Within r2SCAN, a configurationally random alloy of Ba3NbAsO8 [R-3m, no. 166] is found to have an alloy formation energy relative to the end members of 2.4 meV per atom, an interaction parameter of mixing Ω_mix of 0.062 eV per shared site, a ρ of 5.45 g/cm³ and a relative volume of mixing ΔV_mix/V_Vegard of -0.1 %.

A configurationally random alloy of (Ga0.104Al0.896)2O3 [C2/m, no. 12] was studied in r2SCAN, where its alloy formation energy relative to the end members equals 2.7 meV per atom, its interaction parameter of mixing Ω_mix equals 0.072 eV per shared site, its ρ equals 3.88 g/cm³ and its relative volume of mixing ΔV_mix/V_Vegard equals 0.0 %.

Within r2SCAN, a configurationally random alloy of Cr0.25Ni0.75Si [P2_13, no. 198] is found to have an alloy formation energy relative to the end members of -32.5 meV per atom, an interaction parameter of mixing Ω_mix of -0.346 eV per shared site, a net spin moment m_s of 0.02 μB/atom, a ρ of 6.26 g/cm³ and a relative volume of mixing ΔV_mix/V_Vegard of -1.1 %.

Within r²SCAN+rVV10, a random alloy of Mg0.75Mn0.25Se [P63mc] is found to have an alloy formation energy relative to the end members of 6.2 meV per atom, an interaction parameter of mixing Ω_mix of 0.066 eV per shared site, a ρ of 3.57 g/cm³ and a relative volume of mixing ΔV_mix/V_Vegard of 0.3 %.

Within r2SCAN, a random alloy of Mg0.877Zn0.123O [Fm-3m] is found to have an alloy formation energy relative to the end members of -1.4 meV per atom, an interaction parameter of mixing Ω_mix of -0.025 eV per shared site, a ρ of 4.03 g/cm³ and a relative volume of mixing ΔV_mix/V_Vegard of 0.0 %.

Within r²SCAN+rVV10, a random alloy of Ge0.75Rh0.25Se [Pnma] (remark: The cell didn't keep the structure that is given, since its atoms moved up to 2.2 Å from their sites, so its values are those of a distorted form) is found to have an alloy formation energy relative to the end members of 28.9 meV per atom, an interaction parameter of mixing Ω_mix of 0.309 eV per shared site, a net spin moment m_s of 0.00 μB/atom, a ρ of 6.21 g/cm³ and a relative volume of mixing ΔV_mix/V_Vegard of -3.7 %.

A configurationally random alloy of Pt0.633Ag0.367S [P4_2/mmc, no. 131] was studied in r2SCAN, where its alloy formation energy relative to the end members equals 8.7 meV per atom, its interaction parameter of mixing Ω_mix equals 0.075 eV per shared site, its ρ equals 8.08 g/cm³ and its relative volume of mixing ΔV_mix/V_Vegard equals 0.3 %.

Within r2SCAN, a random alloy of Nb0.25Ta0.75FeP [Pnma] is found to have an alloy formation energy relative to the end members of -0.6 meV per atom, an interaction parameter of mixing Ω_mix of -0.009 eV per shared site, a ρ of 10.91 g/cm³ and a relative volume of mixing ΔV_mix/V_Vegard of 0.0 %.